Simulation summary

MS-B86bl predicts that Vac_Al[0] (3-fold site) in Al₃Pt [Cmcm] (Al-rich limit, 32-atom supercell) (remark: doubtful: it includes the strain energy of another functional's geometry) has a defect formation energy of 1.61 eV.
PBEsol gives a neutral Pd vacancy (site 1 of 2) in Nb12Pd3In [Pmmm] (32-atom cell, from the pure elements) a defect formation energy of 3.90 eV.
MACE-MPA-0 (machine-learned potential) predicts that Vac_Mg[0] in Pt₅Mg₂Sb [Pbam] (32-atom simulation cell, with respect to the elemental phases) has a defect formation energy of 2.48 eV.
HSE06 gives Vac_Ge[0] in PtPdGe [P6₃mc] (36-atom simulation cell, with respect to the elemental phases) (remark: doubtful: it includes the strain energy of another functional's geometry) a defect formation energy of 2.82 eV.
r2SCAN+D3(BJ) predicts that Cu_In[0] in InCu₃Au₄ [C2/m] (32-atom simulation cell, with respect to the elemental phases) (remark: doubtful) has a defect formation energy of 0.50 eV.
LDA gives a neutral Na-on-Ba antisite (site 1 of 2) in NaBa3Ta2O9 [P-3m1] (30-atom cell, from the pure elements) (remark: doubtful: it includes the strain energy of another functional's geometry) a defect formation energy of 5.77 eV.
r2SCAN-L gives Vac_Ag[0] (10-fold site) in Ag₃Ca₅ [Fmmm] (Ag-rich limit, 32-atom supercell) (remark: doubtful: it includes the strain energy of another functional's geometry) a defect formation energy of 1.09 eV.
r2SCAN+D3(BJ) gives Teᵢ[0] in Hf₅Se₇Te₃ [Cm] (30-atom simulation cell, with respect to the elemental phases) a defect formation energy of 2.28 eV.
HSE06 predicts that a neutral Mg interstitial in Mg2Cd3ZnSe6 [Cm] (36-atom cell, from the pure elements) (remark: doubtful: it includes the strain energy of another functional's geometry) has a defect formation energy of 1.10 eV.
r²SCAN gives Vac_Ti[0] (site 2 of 2) in Nb₃Ti₄N₇ [C2/m] (42-atom simulation cell, with respect to the elemental phases) a defect formation energy of 2.59 eV.
PBEsol gives Vac_In[0] in AlInS₃ [P6₃/mmc] (30-atom simulation cell, with respect to the elemental phases) (remark: doubtful) a defect formation energy of 4.94 eV.
PBEsol predicts that Vac_Cu[0] in CuPtZr₄ [P4/mmm] (24-atom simulation cell, with respect to the elemental phases) has a defect formation energy of 1.21 eV.
HSE06 predicts that a neutral Cd vacancy (site 1 of 2) in CdZn2S3 [Cm] (36-atom cell, from the pure elements) (remark: doubtful: it includes the strain energy of another functional's geometry) has a defect formation energy of 4.96 eV.
HSE06 predicts that Hᵢ[0] in CdTlSbBr₆ [P312] (27-atom simulation cell, with respect to the elemental phases) (remark: doubtful: it includes the strain energy of another functional's geometry) has a defect formation energy of 1.60 eV.
r²SCAN predicts that Vac_B[0] (3-fold site) in NbTi₂B₄ [Immm] (35-atom simulation cell, with respect to the elemental phases) has a defect formation energy of 2.88 eV.
rVV10 predicts that I_Cl[0] in NbCl₂I₂ [Immm] (40-atom simulation cell, with respect to the elemental phases) has a defect formation energy of 1.07 eV.
r2SCAN+rVV10 predicts that Cuᵢ[0] in TiMg₂SiN₄ [Pmn2₁] (32-atom simulation cell, with respect to the elemental phases) has a defect formation energy of 4.83 eV.
LDA predicts that a neutral O interstitial in ZnO [Pm-3n] (24-atom cell, Zn-rich) (remark: doubtful: it includes the strain energy of another functional's geometry) has a defect formation energy of 3.84 eV.
MACE-MPA-0 (machine-learned potential) predicts that a neutral Ge vacancy (site 2 of 5) in Ge11Si [P31m] (72-atom cell, Ge-rich) has a defect formation energy of 2.05 eV.
r2SCAN+D3(BJ)-ATM predicts that a neutral Hf-on-Sn antisite (site 1 of 2) in a sheet of HfNbSn2S8 (36-atom cell, from the pure elements) has a defect formation energy of -3.69 eV.
r²SCAN predicts that B_Al[0] in AlGaBN₃ [Cc] (36-atom simulation cell, with respect to the elemental phases) has a defect formation energy of 1.79 eV.
TM gives Va_V[0] in VTi₃C₂N₂ [P4/mmm] (32-atom simulation cell, with respect to the elemental phases) (remark: doubtful: it includes the strain energy of another functional's geometry) a defect formation energy of 4.87 eV.
r2SCAN+rVV10 predicts that Hᵢ[0] in AlSc₆Mg₅ [Cmmm] (36-atom simulation cell, with respect to the elemental phases) (remark: doubtful: it includes the strain energy of another functional's geometry) has a defect formation energy of -0.53 eV.
optB88-vdW gives a neutral S vacancy (site 2 of 3) in Pb4S3Se [P2/m] (32-atom cell, from the pure elements) (remark: doubtful: it includes the strain energy of another functional's geometry) a defect formation energy of 2.59 eV.